First-principles data

the aqueous GeF3-OGe(OH)3 + HF + H3O⁺ reaction (Ge–O cleavage, GeO2 cluster model) (3 additional explicit water molecules, 1 M preassociated etchant, associative pathway) was studied in ωB97M-V/C-PCM//B3LYP-D4 (remark: this method missed its lab check), where its G_rel of the reactant complex (RC) at 25 °C, with the infinitely separated reactants set to zero equals 56.7 kJ/mol, its Gibbs energy change from the separated reactants to the first intermediate (adduct) at 25 °C equals 13.5 kJ/mol, its ΔG‡ of TS2 (Ge–F bond making with H transfer, 25 °C) measured from the separated reactants equals 42.1 kJ/mol, its free energy of intermediate 2 (an adduct) with respect to the isolated reactants at 25 °C equals -25.8 kJ/mol, its Gibbs free energy change for forming the third intermediate (adduct) from the isolated reactants at 25 °C equals -12.8 kJ/mol and its G(TS4) − G(separated reactants) for Ge–O cleavage with H transfer at 25 °C equals 20.7 kJ/mol. Within LC-ωPBE-D3(BJ)/SMD//B3LYP-D4, the aqueous oxidation of the Si-Si bond of SiH-Si across the dimer of a nine-atom cage cut from Si(100) and capped with H (a cluster model of silicon) by H2O2 (3 further explicit waters, etchant at 1 mol/L, multistep oxidation) (remark: this method missed its lab check) is found to have a G_rel of the reactant complex (RC) at 25 °C, with the infinitely separated reactants set to zero of 25.5 kJ/mol, a Gibbs free energy of the intermediate (bond intact) relative to the separated reactants at 25 °C of 115.5 kJ/mol, a Gibbs free energy change from the free reactants to the second transition state (Si–O bond forms as the Si–Si and O–O bonds break) at 25 °C of 138.6 kJ/mol and a G_rel of the product complex (25 °C, reference: infinitely separated reactants) of -441.6 kJ/mol. Within r2SCAN-D4/SMD//B3LYP-D4, water attack on cluster-modeled SiCN (Si(NH2)3-N(CH3)SiH3) with Si-N bond rupture in aqueous solution (associative route in pure H₂O, 3 explicit waters in addition to the reactants) (remark: this method missed its lab check) is found to have a G_rel of the reactant complex (RC) at 25 °C, with the infinitely separated reactants set to zero of 1.7 kJ/mol, a Gibbs energy of activation Δ‡G for TS1 measured from the isolated reactants (formation of the Si-O bond, 25 °C) of 71.0 kJ/mol, a Gibbs energy change from the separated reactants to the first intermediate (adduct) at 25 °C of -7.8 kJ/mol, a Gibbs free energy of the second transition state (H transfer) relative to the separated reactants at 25 °C of 6.7 kJ/mol, a free energy of intermediate 2 (an adduct) with respect to the isolated reactants at 25 °C of 5.6 kJ/mol and a Gibbs free energy change at 25 °C from the isolated reactants to the third transition state (transfer of hydrogen) of 43.2 kJ/mol. Si-F hydrolysis of Si(OSiH3)3-F (fluorinated SiO2 cluster model, aqueous, NH3-assisted) (associative attack at 1 molar etchant, with 3 more water molecules included explicitly) was studied in PBE0-D3(BJ)/SMD//B3LYP-D4 (remark: this method missed its lab check), where its G_rel of the reactant complex (RC) at 25 °C, with the infinitely separated reactants set to zero equals 31.4 kJ/mol, its Gibbs energy of activation Δ‡G for TS1 measured from the isolated reactants (formation of the Si-O bond, 25 °C) equals 51.9 kJ/mol, its Gibbs energy change from the separated reactants to the first intermediate (adduct) at 25 °C equals 40.4 kJ/mol, its free energy of intermediate 2 (an adduct) with respect to the isolated reactants at 25 °C equals 15.7 kJ/mol, its free energy of the third transition state (Si-F bond breaking) with respect to the isolated reactants at 25 °C equals 30.0 kJ/mol and its G_rel of the product complex (25 °C, reference: infinitely separated reactants) equals -3.6 kJ/mol. Within r2SCAN-D4/SMD//B3LYP-D4, the aqueous cleavage of the Si-O bond of Si(OSiH3)2(CH3)-OSiH3 (a cluster model of a low-k organosilicate) by HF2⁻ (3 further explicit waters, etchant at 1 mol/L, associative path) (remark: this method missed its lab check) is found to have a G_rel of the reactant complex (RC) at 25 °C, with the infinitely separated reactants set to zero of 28.5 kJ/mol, a Gibbs energy of activation Δ‡G for TS1 measured from the isolated reactants (formation of the Si-F bond, 25 °C) of 58.2 kJ/mol, a Gibbs free energy of the intermediate (adduct) relative to the separated reactants at 25 °C of 50.8 kJ/mol, a free-energy change from the separated reactants to the second transition state (Si–O bond scission accompanied by hydrogen transfer) at 25 °C of 61.3 kJ/mol and a G_rel of the product complex (25 °C, reference: infinitely separated reactants) of 30.6 kJ/mol. Within DLPNO-CCSD(T)/CBS//B3LYP-D4 plus ωB97M-V/SMD solvation, Si–Cl bond cleavage in SiCl3-Cl by OH⁻ in aqueous solution (associative attack at 1 molar etchant, with 3 more water molecules included explicitly) (remark: this method missed its lab check) is found to have a G_rel of the reactant complex (RC) at 25 °C, with the infinitely separated reactants set to zero of 33.6 kJ/mol, a relative Gibbs energy of TS1 (Si-O bond forming and H transfer, 25 °C, separated reactants taken as zero) of 56.2 kJ/mol, a Gibbs free energy of the intermediate (adduct) relative to the separated reactants at 25 °C of -92.0 kJ/mol, a relative free energy of TS2 at 25 °C (Si-Cl cleavage, separated reactants taken as zero) of -85.8 kJ/mol and a G_rel of the product complex (25 °C, reference: infinitely separated reactants) of -123.6 kJ/mol. the aqueous-phase water attack that breaks the Si-O bond of the Si oxynitride model cluster Si(NH2)(OH)2-OSiH3 (associative route in pure H₂O, 3 explicit waters in addition to the reactants) was studied in DLPNO-CCSD(T)/CBS//B3LYP-D4 plus ωB97M-V/SMD solvation (remark: this method missed its lab check), where its G_rel of the reactant complex (RC) at 25 °C, with the infinitely separated reactants set to zero equals 11.8 kJ/mol, its ΔG_TS1 vs. isolated reactants (Si–O bond making plus 2 H transfers, T = 25 °C) equals 63.0 kJ/mol, its Gibbs free energy of the intermediate (adduct) relative to the separated reactants at 25 °C equals -8.7 kJ/mol, its relative free energy of TS2 at 25 °C (Si-O cleavage, separated reactants taken as zero) equals 67.6 kJ/mol and its G_rel of the product complex (25 °C, reference: infinitely separated reactants) equals 13.5 kJ/mol. Si–H bond cleavage in SiF3-H by OH⁻ in aqueous solution (associative attack at 1 molar etchant, with 3 more water molecules included explicitly) was studied in r2SCAN-D4/SMD//B3LYP-D4 (remark: this method missed its lab check), where its G_rel of the reactant complex (RC) at 25 °C, with the infinitely separated reactants set to zero equals 28.9 kJ/mol, its Gibbs free energy of the intermediate (adduct) relative to the separated reactants at 25 °C equals -71.2 kJ/mol, its Gibbs energy of the second transition state relative to the separated reactants (Si-O forms, Si-H breaks and 3 H transfers, 25 °C) equals 6.7 kJ/mol and its G_rel of the product complex (25 °C, reference: infinitely separated reactants) equals -163.2 kJ/mol. the aqueous oxidation of the Si-As bond of Si(OH)3-AsH2 (a cluster model of arsenic-doped silicon) by peracetic acid (3 further explicit waters, etchant at 1 mol/L, multistep oxidation) was studied in r2SCAN-D4/SMD//B3LYP-D4 (remark: this method missed its lab check), where its G_rel of the reactant complex (RC) at 25 °C, with the infinitely separated reactants set to zero equals 16.8 kJ/mol, its Gibbs energy of the first transition state relative to the separated reactants (As-O forms and O-O breaks, 25 °C) equals 39.8 kJ/mol, its Gibbs energy of the first intermediate relative to the separated reactants (with the bond whole after the oxidant has split, 25 °C) equals -255.0 kJ/mol, its Gibbs free energy of TS2 (Si–O bond formation) relative to the separated reactants at 25 °C equals -228.7 kJ/mol, its Gibbs energy of the second intermediate relative to the separated reactants (adduct after the oxidant has split, 25 °C) equals -243.7 kJ/mol and its free energy of the third transition state (Si-As bond breaking) with respect to the isolated reactants at 25 °C equals -238.3 kJ/mol. Within PBE0-D3(BJ)/SMD//B3LYP-D4, the aqueous cleavage of the Si-O bond of Si(OH)2(O⁻)-OSiH3 (a cluster model of SiO2 in an alkali) by OH⁻ (associative attack at 1 molar etchant, with 3 more water molecules included explicitly) (remark: this method missed its lab check; continuum solvation is poor at so high a charge) is found to have a G_rel of the reactant complex (RC) at 25 °C, with the infinitely separated reactants set to zero of -2.2 kJ/mol, a Gibbs energy of activation Δ‡G for TS1 measured from the isolated reactants (formation of the Si-O bond, 25 °C) of 58.9 kJ/mol, a Gibbs free energy of the intermediate (adduct) relative to the separated reactants at 25 °C of 42.7 kJ/mol, a relative free energy of TS2 at 25 °C (Si-O cleavage, separated reactants taken as zero) of 43.9 kJ/mol and a G_rel of the product complex (25 °C, reference: infinitely separated reactants) of -10.3 kJ/mol. HF attack on a Si(OH)3-OSi(OH)3 cluster representing SiO2 with Si–O bond rupture in aqueous medium (associative attack at 1 molar etchant, with 3 more water molecules included explicitly) was studied in ωB97M-V/C-PCM//B3LYP-D4 (remark: this method missed its lab check), where its G_rel of the reactant complex (RC) at 25 °C, with the infinitely separated reactants set to zero equals 20.4 kJ/mol, its Gibbs energy of activation Δ‡G for TS1 measured from the isolated reactants (formation of the Si-F bond, 25 °C) equals 62.7 kJ/mol, its Gibbs energy change from the separated reactants to the first intermediate (adduct) at 25 °C equals 32.9 kJ/mol, its Gibbs free energy of the second transition state (H transfer) relative to the separated reactants at 25 °C equals 34.2 kJ/mol, its free energy of intermediate 2 (an adduct) with respect to the isolated reactants at 25 °C equals 27.9 kJ/mol and its free energy of the third transition state (Si-O bond breaking) with respect to the isolated reactants at 25 °C equals 33.6 kJ/mol. the aqueous cleavage of the Sn-O bond of Sn(OH)3-OSn(OH)3 (a cluster model of SnO2) by HF2⁻ with NH4⁺ (3 further explicit waters, etchant at 1 mol/L, its parts already together, a path on which the metal first binds the new group) was studied in ωB97M-V/C-PCM//B3LYP-D4 (remark: this method missed its lab check; includes the metal's uptake of water; the metal may hold too few waters; forms with a further bridge, which can be much lower, were left out), where its G_rel of the reactant complex (RC) at 25 °C, with the infinitely separated reactants set to zero equals -67.4 kJ/mol, its relative Gibbs energy of TS1 (Sn-F bond forming and H transfer, 25 °C, separated reactants taken as zero) equals -41.3 kJ/mol, its Gibbs free energy of the first intermediate (bond intact, new non-water ligand on the metal) relative to the separated reactants at 25 °C equals -115.3 kJ/mol, its relative Gibbs energy of TS2 at 25 °C (forming Sn–F bond, 2 H transfers, separated reactants = 0) equals -75.9 kJ/mol, its G_rel of intermediate 2 after coordination of a new non-water ligand to the metal and before bond cleavage (25 °C, reference: separated reactants) equals -145.7 kJ/mol and its free energy of the third transition state (Sn-O bond breaking) with respect to the isolated reactants at 25 °C equals -89.3 kJ/mol.